Simulation summary

GLLB-SC run on LiCuH₂ [I4̄2d, #122] finished: computed band-gap energy = 3.5 eV
DFT (PBE) run on HfZrCN [R3m, #160] finished: computed band-gap energy = 0.0 eV